Computed values

formula & symmetry & case & theory & result \\
\hline
InScN$_{2}$ & P4/mmm, #123 & - & DFT-PBE & energy of formation -0.7 eV/atom \\
WSi$_{2}$ (tungsten disilicide) & - & (001) film, about 12 Å thick & DFT-r2SCAN & work function 4.6 eV \\
TaNb3C4 & Pm-3m & - & DFT-PBE & volume 11 Å³/atom \\
2H-silver & - & - & DFT-PBEsol & density of states within about 0.2 eV of the Fermi level 0.282 states/eV per atom; mean Fermi velocity 13.31 10⁵ m/s \\